DFT results

| formula | symmetry | theory | distance to the next valence band [eV] |
|---|---|---|---|
| C9H14BrN | P21 | r2SCAN+rVV10 | 0.00 |
| LiHfSbS4 | Imma | r2SCAN | 0.11 |
| LiBiTi2O6 | #146 | r2SCAN | 0.66 |
| CaMg2WO6 | #146 | r2SCAN | 0.10 |
| LiBa5GaN3F5 | #62 | r2SCAN | 0.00 |
| KLiCeS3 | P21/m | r2SCAN+rVV10 | 0.13 |
| Ba2Ca2OSe2F2 | #139 | r2SCAN | 0.00 |
| KIn5Br6 | C2/m | r2SCAN+rVV10 | 0.44 |
| Li5BSe4 | #59 | r2SCAN | 0.00 |
| C16H20CaO12P2 | #2 | r2SCAN+rVV10 | 0.00 |
| Y3NS3 | #62 | r2SCAN | 0.00 |
| C9H8N4 | #4 | r2SCAN+rVV10 | 0.00 |
| BaAcNpN4 | I4mm | r2SCAN | 0.00 |
| BaAl2Se4 | #87 | r2SCAN+rVV10 | 0.08 |
| Ag2RhF5 | #63 | r2SCAN | 0.00 |
| Cs2BaV2O7 | R-3m | r2SCAN | 0.00 |